The band of the antisymmetric C-H stretch of CH3 bonded to O (6 modes per cell) at the reacting site before the step O-Hf(OMe)3* → O-HfH(OMe)2* + H2C=O (earlier: Hf(OMe)4 monomer binds at O-H and loses OMe as MeOH) on α-cristobalite SiO2(101) with 4.9 single silanols per nm² (1.6 nm² cell) was studied in r²SCAN+rVV10 (remark: not checked against measurements), where its surface-normal component of the infrared intensity per cell equals 41 km/mol.